Computed values

RPBE//rev-vdW-DF2 run on reaction MoCp(CO)2(NO)* + O* → Mo(cyclo[CCHCHCHCH])(CO)2(NO)* + OH* on Mo(110) precovered with 4.6 O per nm², in-plane cell area 1.75 nm² (remark: the barrier may be too high, as the path starts above the reactants' lowest state; the clean surface's cell may differ in width) finished: change in transition-state energy from the clean surface, with both energies relative to the gas = 0.79 eV
optB88-vdW//rev-vdW-DF2 run on reaction SiH2I2* → SiHI2* + H* on Si-terminated CoSi2(111) precovered with 3.4 acac per nm², 1.49 nm² cell, acac: acetylacetonate (remark: the same calculation in rev-vdW-DF2 missed its lab check on clean surfaces' barriers; the layer has a lower arrangement that the search missed; the surface itself rearranges; counts from the reactant's rearranged layer; the top may be too high, as its layer is in a higher form than the reactant's; the clean surface's cell may differ in width; the clean surface's value is doubtful) finished: change in transition-state energy from the clean surface, with both energies relative to the gas = 0.66 eV
r2SCAN+rVV10//rev-vdW-DF2 run on reaction AlH3(N(CH3)3)* → AlH2(N(CH3)3)* + H* on Rh(111) precovered with 2.5 Me-amd per nm², 1.57 nm² cell, Me-amd: N,N'-dimethylacetamidinate (remark: the same calculation in rev-vdW-DF2 missed its lab check on clean surfaces' barriers; the slab's lower magnetic state isn't used; the clean surface's cell may differ in width) finished: change in transition-state energy from the clean surface, with both energies relative to the gas = 0.89 eV
optB88-vdW//rev-vdW-DF2 run on the reaction H2* → 2 H* on Ru/Si-terminated CsCl-type RuSi(110) precovered with 14.4 H per nm², 0.97 nm² cell (remark: the same calculation in rev-vdW-DF2 missed its lab check on clean surfaces' barriers; getting through the layer probably has a higher barrier; it binds differently on the clean surface) finished: change in transition-state energy from the clean surface, with both energies relative to the gas = 0.29 eV